Calculations on rock-salt strontium monoxide (Fm-3m, no. 225) with r²SCAN yield a nearest neighbours (Sr–O) of 2.58 Å.

Calculations on Bi2Ir2O7 (Fd-3m) with r²SCAN yield a nearest neighbours (Ir–O) of 2.01 Å and a nearest neighbours (Bi–O) of 2.24 Å.

With r²SCAN, we obtain for orthorhombic LaInO3 (Pnma) a nearest neighbours (In–O) of 2.16 Å and a nearest neighbours (La–O) of 2.38 Å.

Calculations on Sr2IrGe (R3m, no. 160) with r2SCAN+rVV10 yield a nearest neighbours (Ir–Ge) of 2.47 Å, a nearest neighbours (Sr–Ge) of 3.22 Å and a nearest neighbours (Sr–Ir) of 3.22 Å.

Calculations on tantalum nickel sulfide (Cmcm, no. 63) with r2SCAN+rVV10 yield a nearest neighbours (Ni–S) of 2.21 Å and a nearest neighbours (Ta–S) of 2.42 Å.

Calculations on Ba2Mn2Sb2O (P6_3/mmc, no. 194) with r2SCAN+rVV10 yield a nearest neighbours (Mn–O) of 1.97 Å, a nearest neighbours (Ba–O) of 2.72 Å, a nearest neighbours (Mn–Sb) of 2.81 Å and a nearest neighbours (Ba–Sb) of 3.54 Å.

With r2SCAN+rVV10, we obtain for Th(HPO3)2 (P-3m1, no. 164) a nearest neighbours (H–P) of 1.40 Å, a nearest neighbours (P–O) of 1.53 Å and a nearest neighbours (Th–O) of 2.30 Å.

Calculations on stannite-type Cu2CoSiS4 with r²SCAN yield a nearest neighbours (Si–S) of 2.16 Å, a nearest neighbours (Cu–S) of 2.27 Å and a nearest neighbours (Co–S) of 2.31 Å.

Calculations on Ga2Si2O7 (P2_1/c, no. 14) with r²SCAN yield a nearest neighbours (Si–O) of 1.60 Å and a nearest neighbours (Ga–O) of 1.81 Å.

With r2SCAN+rVV10, we obtain for C5H4N2O7U (P21/c) a nearest neighbours (O–H) of 0.98 Å, a nearest neighbours (N–H) of 1.03 Å, a nearest neighbours (C–H) of 1.08 Å, a nearest neighbours (C–O) of 1.25 Å, a nearest neighbours (N–N) of 1.32 Å and a nearest neighbours (C–N) of 1.34 Å.

Calculations on alpha-tin(II) oxide (P4/nmm, no. 129) with r2SCAN+rVV10 yield a nearest neighbours (Sn–O) of 2.22 Å.

With r2SCAN+rVV10, we obtain for MnPt2Te6 (C2/m, no. 12) a nearest neighbours (Pt–Te) of 2.67 Å and a nearest neighbours (Mn–Te) of 2.72 Å.